Simulation summary

r²SCAN gives Bi3S4 (R-3m) a calculated band gap of 0.00 eV.
r²SCAN predicts that Zn2SiO4 (Pc) has a hydrostatic piezoelectric coefficient of 1.2 pC/N, a largest piezoelectric shear coefficient of 13.9 pC/N and a largest coupling of a shear thickness vibration of 8.5 %.
phonons alone in r2SCAN, at 300 K predicts that NbVN (P4/nmm) (spin-orbit: if heavy) has a phonon-limited resistivity at 300 K in r2SCAN, with any correction for spin-orbit coupling of 19.23 μΩ cm and a mean free path of electrons at 300 K in r2SCAN, with any correction for spin-orbit coupling of 5.8 nm.
r²SCAN predicts that CdZnSi2As4 (I-4) has an electronic permittivity by r2SCAN of 11.29.
r²SCAN gives MgTi2Ge2O9 (C2/c) a volume of 9.9 Å³/atom.
r²SCAN gives Mo2Ge (I4/mcm) an energy of formation of 0.05 eV/atom.
r2SCAN+rVV10 predicts that (NO)(BF4) (Pnma) has a volume of 11.2 Å³/atom.
rev-vdW-DF2 predicts that ZnAs2Cl2 (R-3m) has a volume of 23.7 Å³/atom.
r²SCAN predicts that rock-salt CsH has an electronic permittivity by r2SCAN of 2.86.
r2SCAN+DMFT at 600 K with no U on the anions gives Ca2NiSbO6 (P-1) (double counting: following, bands: r2scan, kelvin: 600, wavelength: 633) (remark: as a metal, which may be false) a gap of the paramagnet in DMFT's optics of 0.0 eV, a reflectance at 633 nm by DMFT of 27 %, an absorption coefficient at 633 nm by DMFT of 21.9 per μm, a weight of the conductivity under 0.5 eV by DMFT, as a share of the bands' of 22 %, a solar absorptance of a metal's flat surface by DMFT of 77 % and a daylight transmittance of a metal's 10 nm film by DMFT of 58 %.
r2SCAN, for the best-conducting or the mean polarisation gives AgAl5 (P63/mmc) an energy of the lowest plasmon for the best-conducting or the mean polarisation of 15.24 eV.
r2SCAN+rVV10 predicts that Zr2BeGeTe (P-6m2) has a volume of 18.7 Å³/atom.
PBEsol gives NiBeSi (Pnma) a volume of 10.2 Å³/atom.
r2SCAN+rVV10 gives ilmenite KSbO3 a density of 4.57 g/cm³, an energy above competing phases of 12 meV/atom and a cohesive energy of 4.29 eV/atom.
isotropic Eliashberg theory in r2SCAN gives Ni3InN (Pm-3m) (spin-orbit: if heavy) a superconducting temperature by isotropic Eliashberg theory of 0.0 K.
r2SCAN+D4 predicts that PtSe2 (R-3m) has an energy of formation of -0.44 eV/atom.
r2SCAN+rVV10 gives NiWSe2Cl2 (P3m1) a density of 6.46 g/cm³, an energy above competing phases of 14 meV/atom and a cohesive energy of 4.41 eV/atom.
r2SCAN+U, with HSE06's ε∞ gives NaCa2GdFe4Ti8O24 (Pmm2) a highest vibration at Γ, with the longitudinal shift of 803 cm⁻¹ and a largest principal refractive index of 2.44.
r²SCAN predicts that Na3AgGaVO4 (R3m) has a volume of 12.2 Å³/atom.
PBEsol predicts that Ac2Ag3Al5 (P4mm) has a density of 6.95 g/cm³, an energy above competing phases of 14 meV/atom and a states at Fermi level of 0.45 per eV per atom.
r²SCAN predicts that TmMgS2 (Fd-3m) has an energy of formation of -1.83 eV/atom.
Eliashberg theory (on r2SCAN's linear response, with PBEsol's spin-orbit correction) predicts that TiNbTe (P4/nmm) (spin-orbit: if heavy) has a superconducting temperature by isotropic Eliashberg theory of 2.0 K, a superconducting temperature by anisotropic Eliashberg theory in r2SCAN, with any correction for spin-orbit coupling of 2.6 K, an electron-phonon coupling λ of 0.56, a logarithmic mean energy of the phonons that couple in r2SCAN, with any correction for spin-orbit coupling of 16.3 meV, a Sommerfeld coefficient γ in r2SCAN, with any correction for spin-orbit coupling of 8.10 mJ/(mol K²) and a London penetration depth without defects in r2SCAN, with any correction for spin-orbit coupling of 78 nm.
r²SCAN predicts that TaO(AsO4) (Cc) has a hydrostatic piezoelectric coefficient of 6.7 pC/N, a largest piezoelectric shear coefficient of 51.1 pC/N and a largest coupling of a shear thickness vibration of 26.2 %.
r²SCAN gives VBO4 (P21) a density of 2.51 g/cm³ and a cohesive energy of 6.16 eV/atom.
Boltzmann equation in PET-MAD, on a structure that the potential relaxed and DFT didn't predicts that Cs2InSb2 (Cmcm) (temperature: 300) has a mean width of the phonons, as a share of their frequency, at 300 K by the Boltzmann equation in a learned potential of 10.40 %.
a thermal average over PBEsol's bands (fitted to HSE06's, with spin-orbit coupling) gives MgAgAs-type LuNiSb (carriers: holes) a holes' conductivity mass on HSE06's bands of 0.304 mₑ.
r²SCAN gives Ba2ReO5 (Pnma) a shear modulus of 43 GPa and a Young's modulus of 111 GPa.
HSE06 gives AlSiAsO5 (C2/m) a calculated band gap of 4.84 eV.
HSE06 predicts that CaScAsF2 (P63mc) has a calculated least direct gap of 2.04 eV and a calculated band gap with spin-orbit coupling of 1.96 eV.
r2SCAN+U predicts that NiMn(CO3)2 (R-3) has a shear modulus of 59 GPa and a Young's modulus of 154 GPa.
r2SCAN+rVV10 predicts that La3Mg2As2S2 (R-3m) has a volume of 24.4 Å³/atom.
r²SCAN gives Hf5B2CTe2 (R-3m) a density of 11.35 g/cm³, an energy above competing phases of 89 meV/atom, a cohesive energy of 6.46 eV/atom and a states at Fermi level of 0.38 per eV per atom.